Compound; Space group; Functional; Bulk modulus B0 [GPa]
CuPdSrAsSb; P4/nmm; PET-OMat-S (machine-learned potential); 74